First-principles data

Formula	Space group	Theory	Resistivity times mean free path along worst axis [×10⁻¹⁶ Ω m²]
orthorhombic La3Ga5Al6	#59	DFT-r2SCAN	51.5
monoclinic Pd8AgBi2	#12	DFT-r2SCAN	25.1